First-principles data

crystal  space group  method  ρ_0λ within the basal plane [10⁻¹⁶ Ω m²]  ρλ figure of merit for c-axis transport [10⁻¹⁶ Ω m²]
InNi3  No. 139  r2SCAN+rVV10  11.29  6.917